When RbGaC2O6 (R-3) is calculated with r2SCAN meta-GGA, the electron effective mass m* is 1.06 m_0.
When Sc2GeSnO6 (R3) is calculated with DFT (PBEsol), the electron effective mass m* is 0.82 m_0.
When AgInSTe (I2_12_12_1) is calculated with r2SCAN meta-GGA, the electron effective mass m* is 0.09 m_0.
We ran DFT (PBEsol) on LiZrRuSb (F-43m) and found that its electron effective mass m* is 0.51 m_0.
When InFeCl6 (P-1) is calculated with r2SCAN+rVV10 (remark: doubtful), the electron effective mass m* is 2.57 m_0.
When Ga2Sb2TeS3Se2 (P1) is calculated with MGGAC (remark: doubtful), the electron effective mass m* is 0.44 m_0.
We ran vdW-DF-C09 on AgH4MoNO4 (I-4) and found that its electron effective mass m* is 0.79 m_0.
We ran r2SCAN meta-GGA on In2LuAlSe6 (R3) and found that its electron effective mass m* is 0.14 m_0.
We ran r2SCAN meta-GGA on Mg2ZnCd3Se3Te3 (Cm) and found that its electron effective mass m* is 0.15 m_0.
When Tl2AgIrCl6 (P-3m1) is calculated with DFT-LDA, the electron effective mass m* is 1.01 m_0.
We ran vdW-DF3-opt2 on Ti4Pt4In2BiSb (I-4) (remark: doubtful) and found that its electron effective mass m* is 0.68 m_0.
When GaScAl2N4 (Cm) is calculated with rVV10, the electron effective mass m* is 0.55 m_0.
When Mg2Ga2O5 (R3m) is calculated with DFT (PBEsol), the electron effective mass m* is 0.26 m_0.
When NaHgPS4 (I-4) is calculated with DFT-LDA, the electron effective mass m* is 0.39 m_0.
We ran BEEF-vdW on Al4GaPAs4 (R3m) and found that its electron effective mass m* is 0.11 m_0.
When Ra3Sr3S5O (Cm) is calculated with DFT (PBEsol) (remark: doubtful), the electron effective mass m* is 0.45 m_0.
When BaMgPO4F (C2/c) is calculated with HSE06 hybrid DFT, the electron effective mass m* is 0.45 m_0.
When CsRbKBi (F-43m) is calculated with TASK, the electron effective mass m* is 0.21 m_0.
When GaAlAsSb (P3m1) is calculated with r2SCAN+D4, the electron effective mass m* is 0.16 m_0.
When B2NP (I-42d) is calculated with LAK, the electron effective mass m* is 0.40 m_0.
We ran TASK on CsLu2F7 (Cmmm) (remark: doubtful) and found that its electron effective mass m* is 0.57 m_0.
We ran r2SCAN meta-GGA on Sc2MnNbO7 (Cm) (remark: doubtful) and found that its electron effective mass m* is 6.27 m_0.
When In2PAs (I-42d) is calculated with AK13, the electron effective mass m* is 0.09 m_0.
When Mg2Pb5S4Se3 (R3m) is calculated with HISS, the electron effective mass m* is 0.29 m_0.